Calculations on a surface N atom (bonded to 2 Si, and to Zn of the adsorbate; level with the adsorbate-free surface's top heavy atom; one of 2 alike) beside intact adsorbed ZnEt2 on bare β-Si3N4(10-10) (coverage 0.76 per nm²) with r2SCAN on r2SCAN+rVV10 geometries (remark: at best metastable, as a reacted form is lower) yield a Bader charge of N (ground state) of -2.16 e, a Bader charge of N (with the core hole, counting its charge) of -1.64 e and a range of the initial-state N 1s shifts over the like atoms (highest less lowest) of 0.11 eV.

Calculations on CH3CHOH* on hfac-precovered Ru(0001) (1.3 hfac/nm²) (1.59 nm² cell, hfac: hexafluoroacetylacetonate) with rev-vdW-DF2 (remark: this method missed its lab check on clean surfaces; the clean surface's cell may differ in width) yield a change in adsorption energy from the clean surface (positive if weaker) of -0.23 eV.

With harmonic transition-state theory on RPBE//rev-vdW-DF2, we obtain for the N(CH3)2-elimination step of adsorbed Mo((CH3)3CN)2(N(CH3)2)2 on Mo(321) at an H areal density of 7.8 nm⁻², yielding Mo((CH3)3CN)2(N(CH3)2)* and N(CH3)2* (surface cell area 1.67 nm²) (remark: the barrier may be far too high, as the path may not begin at the reactant's lowest pose; the saddle has no imaginary mode on a rigid slab; may be too fast, as any rise to the separated fragments isn't counted; the reactant is unbound in this method, so this means little) a log10 of the forward rate constant in s⁻¹ (200 °C) of 3.7, a log10 of the forward rate constant in s⁻¹ (300 °C) of 5.1 and a log10 of the forward rate constant in s⁻¹ (400 °C) of 6.0.

Calculations on diffusion of the pair of substitutional Cu and a vacancy on Ni sites along the coincidence interface of NiAl(110) with Si-terminated 3C-SiC(111) (coincidence-site match of 10:14 surface cells, θ = 10.9°, SiC strain 1.4%, -0.6%) with RPBE (remark: the same calculation in r2SCAN missed its lab check; an idealized interface) yield a segregation energy from the same defect in bulk NiAl (negative if bound) of -0.41 eV.